Calculated properties

- europium zinc antimonide (EuZnSb₂) (space group P4/nmm): r2SCAN+rVV10 mean Bader atomic volume of europium 20.7 Å3, mean Bader atomic volume of zinc 16.4 Å3, mean Bader atomic volume of antimony 32.7 Å3
- potassium thallium chromium bromide (K₃Tl₃CrBr₈) (space group C2/m): r2SCAN+U+rVV10 E_form -1.32 eV atom⁻¹
- Mo2Ga4Al3 (space group C2/m): DFT-r2SCAN plasma energy ħω_p 3.22 eV, vF,rms 3.98 ×10⁵ m/s, electrical resistivity times electron MFP 20.2 ×10⁻¹⁶ Ω m², ħω_p,min 2.69 eV, max. plasma freq. 3.97 eV, figure of merit ρλ along the optimal transport axis 13.5 ×10⁻¹⁶ Ω m²
- La₂Ag₃Au₄ intermetallic (space group Fmmm): DFT-r2SCAN theoretical band gap in the presence of spin-orbit coupling 0.00 eV